Calculated properties

compound & system & method & remark & squared amplitude of the normalised mass-weighted eigenvector on one N atom at a distance of 1.68 Å from the defect Be & squared amplitude of the normalised mass-weighted eigenvector on one N atom at a distance of 1.67 Å from the defect Be & angle between the c axis and the displacement of the defect Al atom [degrees] \\
\hline
GaN & Be_i-Al_Ga associate, charge +2, Cs symmetry, local vibrational mode: the 8th highest of 10 found about its light atoms, in a phonon gap & r2SCAN meta-GGA & further local modes may be missing & 0.03 & 0.03 & 28 \\